{"compound": "Ru2Al3", "space_group": "I4/mmm", "system": "randomly placed interstitial O atoms, 3.0 per 100 lattice sites", "method": "GGA-PBEsol", "density [g/cm³]": 6.87, "ΔV/V0 vs. the defect-free crystal with equal site count (uncertainty ≥ 0.5 percentage points) [%]": 2.3}
{"compound": "gaseous GeH(CF3)", "system": "name: hydrido(trifluoromethyl)germanium", "method": "binary-encounter-Bethe (BEB) theory on Hartree-Fock orbitals with an ωB97M-V threshold", "remark": "not checked against measurements", "maximum total electron-impact ionization cross section [Å²]": 7.69, "incident electron energy at maximum ionization cross section [eV]": 93}
{"compound": "amorphous phase of In-Ga-Zn-O with 1:1:2 cation stoichiometry", "system": "O atom (neighbours Zn at 1.95 Å (which has 4 O), Zn at 1.98 Å (5 O), In at 2.16 Å (6 O), Zn at 2.17 Å (5 O); H at 2.28 Å; 2.28 Å from the defect) at interstitial H (charge 0; as H on metal; nearest metals Zn at 1.7 Å, Zn at 2.3 Å, In at 2.7 Å, Ga at 2.7 Å and Zn at 3.0 Å)", "method": "LAK on r2SCAN geometries", "remark": "a learned potential made the glass; this form is never the stable one in HSE06", "s-orbital spin population in the atom's PAW sphere [electrons]": 0.006, "atomic p spin population (PAW sphere) [electrons]": 0.162}
{"compound": "F segregated at the Σ3 (112)[1-10] symmetric tilt grain boundary in fcc Al", "system": "one solute atom per 0.78 nm²", "method": "GGA-PBEsol", "remark": "only its sign in r2SCAN was checked against measurements", "change in ideal work of separation per segregant atom, Rice-Wang thermodynamic model, segregant at its most favourable site on either fracture surface (negative if embrittling) [eV]": -1.48}
{"compound": "interstitial N at the coincidence interface of tetragonal MoSi2(110) with β-Si3N4(0001)", "system": "one solute atom per 0.53 nm², matched at 3:1 surface cells, rotated by 29.9°, Si3N4 strained by 3.1% and 2.8%", "method": "r²SCAN", "remark": "this method missed its lab check; an idealized interface, with no sites tried inside the Si3N4; the fracture surfaces are metastable; includes a transfer of charge that parted faces wouldn't have", "Rice-Wang change in work of separation per solute atom, solute on the Si3N4 fracture surface (negative if embrittling) [eV]": 1.32, "change in work of separation per unit area, solute on the Si3N4 fracture surface [J m⁻²]": 0.40}
{"compound": "W(110) (clean surface)", "system": "reaction MoCl5 → MoCl4* + Cl* at a full inhibitor layer of butyltrihydroxysilane (bound by Si(nBu)(OH)3 → SiC4H11O3* + ½ H2; 5.4 per nm²), 1.48 nm² cell", "method": "optB88-vdW//r2SCAN+rVV10", "remark": "not checked against measurements; from a constrained structure, not a true saddle; the adsorbed precursor is ionized, so this holds only at about one per cell; the inhibitors move aside, over an unknown barrier", "ETS − EIS, with the adsorbed state as initial state (IS) [eV]": 5.84}
{"compound": "zinc blende SiGe", "system": "hydrogen at an interstitial site (H_i), an ordered alloy, net spin 1 μB at charge 0 and 0 μB at charge -1", "method": "r2SCAN + one-dimensional multiphonon theory with HSE06 coupling", "remark": "one charge is never the lowest (negative U); depends on the cell's size; from an extrapolated curve; near or past the s-wave limit, so it only shows fast capture; depends on where the coupling is taken; such values missed their lab check badly, and real capture can be far faster", "hole capture cross section by direct multiphonon emission at 300 K for the defect in charge state -1 [cm²]": 4.5e-13}
{"compound": "the reaction SiBrCl* → SiBr* + Cl* on Si-terminated TaSi2(10-12)", "method": "RPBE//rev-vdW-DF2", "remark": "the saddle is mainly another motion than the bond's breaking", "reaction barrier measured from the adsorbed reactant [eV]": 0.29}
{"compound": "hafnon (HfSiO4)", "system": "hydrogen at an interstitial site adjacent to a silicon monovacancy (H_i–V_Si), charge -3, C1 but nearly Cs symmetry, atom: the defect's H, with 1 O as neighbours", "method": "r²SCAN", "highest local vibrational mode (LVM) frequency with only this atom allowed to move [cm^-1]": 3330, "second-highest vibrational wavenumber from the single-atom partial Hessian (all other atoms frozen) [cm^-1]": 1025, "lowest principal Einstein frequency of the atom with the rest of the lattice held fixed [cm^-1]": 480}
{"compound": "single H atom on pristine freestanding graphene", "system": "where it lands", "method": "RPBE-D3(0) on r2SCAN+rVV10 geometries", "net spin moment [Bohr magnetons]": 1}
{"compound": "the gas-phase dissociative ionization e⁻ + Cu(acac)(PH3) → Cu(PH3)⁺ + acac + 2 e⁻", "system": "acac: acetylacetonato", "method": "B2GP-PLYP-D3(BJ)//ωB97X-D3(BJ)", "remark": "not checked against measurements", "thermodynamic threshold energy at 0 K [eV]": 10.32}
{"compound": "4H-SiC", "system": "nickel at an interstitial site (Ni_i), 4H polytype, charge +1, spin 1/2, about Cs symmetry, nucleus: Ni with 4 C at 1.90 to 2.07 Å and 6 Si at 2.22 to 2.37 Å, part of the defect and with the most spin", "method": "PBEsol on HSE06 geometries", "remark": "not checked against measurements", "NQCC of ⁶¹Ni [MHz]": -20.9}
{"compound": "Ru(0001) (clean surface)", "system": "reaction Hf(NMe2)4 → Hf(NMe2)3* + NMe2* (Hf(NMe2)4 = tetrakis(dimethylamido)hafnium) at a full inhibitor layer of N,N-dimethylaniline (bound by PhNMe2 → C8H10N* + ½ H2; 1.9 per nm²), 1.57 nm² cell, gas at 10 Pa", "method": "transition-state theory on r2SCAN+rVV10", "remark": "not checked against measurements; from a constrained structure, not a true saddle; the inhibitors move aside, over an unknown barrier; with estimated vibrations", "log10 of the first-order pre-exponential factor for reaction of the adsorbed species in s⁻¹ at 250 °C": 8.6, "log10(k/s⁻¹) from the adsorbed state at 250 °C": -9.8}
{"compound": "amorphous TiO2 surface bearing 4.1 OH groups per nm²", "system": "reaction [C2H3O2]* + TiCl4 → Cl* + [C2H3O2]TiCl3* at a full inhibitor layer of acetic acid (bound by AcOH + OH* → C2H3O2* + H2O; 4.1 per nm²), less one molecule per cell,, 1.46 nm² cell", "method": "HSE06-D3(BJ)//r2SCAN+rVV10", "remark": "not checked against measurements; one patch of a glass that a learned potential made", "saddle-point energy relative to the isolated reactants [eV]": 0.21, "ETS − EIS, with the adsorbed state as initial state (IS) [eV]": 1.18, "adsorbed-product state energy with respect to the isolated reactants [eV]": -0.79}
{"compound": "low-cristobalite SiO2(101) (NH2 coverage: 4.9 nm⁻²)", "system": "band of the C-H stretch of CH2 bonded to C and N (mixed with the antisymmetric C-H stretch of CH3 bonded to C; the higher in wavenumber of 2 such; one mode per cell) at the reacting site after the step N-H* + Hf(NEtMe)4 → N-Hf(NEtMe)3* + HNEtMe, 1.6 nm² cell", "method": "GGA-PBEsol", "remark": "one of several forms of this termination; the product may have lower forms", "avg. bond length (stretching bonds) [Å]": 1.105}
{"compound": "transformation of HF plus SiH(GeH3)(SiH3)2 into SiF(GeH3)(SiH3)2 plus H2 under aqueous conditions", "system": "undissociated molecules at 1 mol/L in pure water, no explicit solvent", "method": "ωB97M-V/SMD//B3LYP-D4", "remark": "checked against only a few measurements; the continuum hydrates HF too weakly", "ΔG of reaction (25 °C) [kJ/mol]": -67.3, "electronic energy of reaction [kJ/mol]": -62.5}
{"compound": "amorphous InGaZnO4 quenched at 3 K/ps", "system": "O atom (bonded to 3 In and 1 Zn; 3.32 Å from the defect) at an O vacancy (charge 0; the missing O was bonded to 2 In and 1 Zn; nearest metals In at 1.8 Å, In at 1.9 Å, Zn at 2.0 Å, Ga at 3.0 Å and Zn at 3.4 Å)", "method": "LAK on r2SCAN geometries", "remark": "such values missed their lab check; a learned potential made the glass", "¹⁷O quadrupole coupling C_Q (eQV_zz/h) [MHz]": -2.58}
{"compound": "reaction [As(OH)3] + H4SiO4 ⇌ [As(H3SiO4)(OH)2] + H2O in aqueous solution", "system": "ligand, in any protonation state: silicate", "method": "PBE0-D3(BJ)/SMD//B3LYP-D4 with no outer waters", "remark": "not checked against measurements, and ωB97M-V/SMD's mean absolute error on binding constants is 8.1 log units", "decimal logarithm of the equilibrium constant K at 25 °C": -1.1}
{"compound": "single Pt atom on freestanding 1H-MoS2 monolayer with two adjacent S column vacancies (four S atoms missing)", "method": "RPBE on r2SCAN+rVV10 geometries", "remark": "the same calculation in r2SCAN+rVV10 missed its lab check", "E_bind at the most favourable binding site, free-atom reference, positive when bound [eV]": 4.46, "ΔETS for atom permeation, referenced to the gas-phase atom [eV]": -2.59, "lowest-energy-site energy with respect to an adatom on the pristine monolayer [eV]": -2.32, "ETS for penetration vs. adatom on the pristine sheet [eV]": -0.45}
{"compound": "Mo monomer on monolayer MoSe2", "method": "transition-state theory on HSE06//r2SCAN+rVV10 with r2SCAN+rVV10's prefactor", "remark": "the same calculation in r2SCAN+rVV10 missed its lab check on barriers; functionals disagree on its spin", "hopping rate per path in the easiest direction at 25 °C [s⁻¹]": 5.6e+10}
{"compound": "gaseous Al(C2H5)2Cp", "system": "10 Pa in 100 Pa of N2", "method": "unimolecular rate theory on CCSD(T)//PBE0-D3(BJ)", "remark": "the same calculation in ωB97M-V missed its lab check on main-group rates", "common logarithm of the total one-step unimolecular decomposition rate constant, in s⁻¹, at 100 °C": -10.3, "common logarithm of the total one-step unimolecular decomposition rate constant, in s⁻¹, at 200 °C": -5.4, "common logarithm of the total one-step unimolecular decomposition rate constant, in s⁻¹, at 300 °C": -2.2, "common logarithm of the total one-step unimolecular decomposition rate constant, in s⁻¹, at 400 °C": 0.0, "onset temperature of one-step unimolecular decomposition, criterion k_tot = 0.01 s⁻¹ [°C]": 310}
{"compound": "Si–N bond cleavage in the silicon nitride cluster model Si(NH2)2F-NHSiH3 by F⁻ with NH4⁺ in aqueous solution", "system": "3 further explicit waters, etchant at 1 mol/L, its parts already together, associative path", "method": "LC-ωPBE-D3(BJ)/SMD//B3LYP-D4", "remark": "this method missed its lab check; probably overstates the barrier, as another protonated group would leave first; ωB97M-V's Si-N barriers are far below those from measured etch rates", "Δ‡G at 25 °C (greatest increase from the reactants or any preceding local minimum, counting those off the path) [kJ/mol]": 42.0, "log10 k (Eyring, per bond, k in s⁻¹, 25 °C, 1 M preassociated etchant)": 5.4}
{"compound": "the gas-phase dissociation AlH2(hmds) → AlH(hmds) + H", "system": "hmds: bis(trimethylsilyl)amido", "method": "PBE0-D3(BJ)//ωB97X-D3(BJ)", "remark": "not checked against measurements", "0 K bond dissociation energy [eV]": 3.39}
{"compound": "the aqueous cleavage of the Si-O bond of Si(OH)F2-OSiH3 (a cluster model of SiO2) by F⁻", "system": "3 further explicit waters, etchant at 1 mol/L, associative path", "method": "PBE0-D3(BJ)/SMD//B3LYP-D4", "remark": "this method missed its lab check; the change with temperature is unreliable", "common logarithm of the transition-state theory (TST) rate per bond per second in 1 molar etchant at 80 °C": 2.2}
{"compound": "C2H2 adsorbed on Rh(111) with an Si precoverage of 15.9 nm⁻²", "system": "1.01 nm² cell", "method": "r2SCAN+rVV10//rev-vdW-DF2", "remark": "the same calculation in rev-vdW-DF2 missed its lab check on clean surfaces; the slab's lower magnetic state isn't used", "binding energy to the surface (negative if bound) [eV]": -2.41, "adsorption energy relative to that on the clean surface (positive = destabilized) [eV]": 0.74}
{"compound": "amorphous MoO3 surface bearing 4.1 OH groups per square nanometer, a model of the native oxide on Mo metal", "system": "reaction Hf(OiPr)4 → Hf(OiPr)3* + OiPr* (Hf(OiPr)4 = tetraisopropoxohafnium), 1.46 nm² cell, gas at 10 Pa", "method": "transition-state theory on rev-vdW-DF2//r2SCAN+rVV10", "remark": "this method missed its lab check on sticking probabilities; from a constrained structure, not a true saddle; includes a rearrangement of the surface; one patch of a glass that a learned potential made; with estimated vibrations", "log10(k/s⁻¹) from the adsorbed state at 250 °C": 9.8}
{"compound": "solid Al2(C4H7O3)2(Me)4 (C4H7O3 has SMILES COC(=O)C(C)[O-])", "system": "molecular crystal, space group P21/c, 2 formula units per primitive cell, hypothetical packing copied from the Ga analogue", "method": "r2SCAN-D4//rev-vdW-DF2", "remark": "the same calculation in rev-vdW-DF2 missed its lab check on differences between like compounds; melting and decomposition are ignored; this method overstates metal-organics' vapor pressures, on average over tenfold", "log10(p_vap/Pa) at 25 °C": -3.8, "log10(p_vap/Pa) at 100 °C": 0.9, "log10(p_vap/Pa) at 150 °C": 3.0, "log10(p_vap/Pa) at 200 °C": 4.7, "equilibrium sublimation temperature at p = 1 Torr [K]": 401}
{"compound": "W-for-Ni substitution in amorphous Ni50Ta50", "system": "mean over sites", "method": "RPBE on r2SCAN geometries", "remark": "the same calculation in r2SCAN missed its lab check; a learned potential made the glass; only 1 site gave a value; sites were chosen for an easy hop of the host's atom", "excess activation energy of vacancy-mediated hopping over Ni's own (hop barrier difference less vacancy binding) [eV]": 0.17}
{"compound": "transition state in the aqueous cleavage of the Si-O bond of Si(CH3)3-OSiH3 (a cluster model of a low-k organosilicate) by water (helped by acetic acid)", "system": "3 further explicit waters, etchant at 1 mol/L, direct path with no adduct; at this point: Si-O forms, Si-O breaks and H transfer", "method": "B3LYP-D4/C-PCM", "Si–O(leaving group) distance [Å]": 2.082, "magnitude of the imaginary frequency ν‡ [cm^-1]": 90, "incipient Si–O bond length [Å]": 1.967, "angle θ between the incipient bond and the bond to the leaving group (LG) [degrees]": 177}
{"compound": "reaction N(CH3)2* → CH3NCH2* + H* on Si-terminated tetragonal MoSi2(112) precovered with 1.6 N(CH3)2 per nm²", "system": "1.24 nm² cell", "method": "r2SCAN+rVV10//rev-vdW-DF2", "remark": "the same calculation in rev-vdW-DF2 missed its lab check on clean surfaces' barriers", "reaction barrier measured from the adsorbed reactant [eV]": 1.25, "reverse activation barrier from the separately adsorbed products [eV]": 0.92, "transition-state destabilisation relative to the clean surface, both energies referenced to the gas (positive = less stable) [eV]": 0.21}
{"compound": "PCl3 adsorbed at the bare (-111) face of monoclinic ZrO2", "system": "coverage 0.75 per nm², intact", "method": "RPBE-D3//r2SCAN+rVV10", "remark": "not checked against measurements; at best metastable, as a reacted form is lower in r2SCAN+rVV10", "ΔE_ads (negative means binding) [eV]": -0.59}
{"compound": "pre-reaction complex of the gas-phase ligand exchange MoO2Cl2 + Al(C2H5)3 → MoO2(C2H5)Cl + Al(C2H5)2Cl", "system": "singlet", "method": "r2SCAN-D4//ωB97X-D3(BJ)", "remark": "not checked against measurements", "relative enthalpy ΔH at 298 K (isolated reactants taken as zero) [kJ/mol]": -61.3}